DFT results

Q: What does TPSSh give for Rb4RuO4 in C2/m (+3.38% shear strain between [100] and [010])?
A: The magnetic moment is 0.2 μB/atom.

Task: estimate the mBEEF result for CsSbCl6 in R-3 (-1.2% biaxial strain in the (0001) plane).
Answer: calculated direct band gap 2.584 eV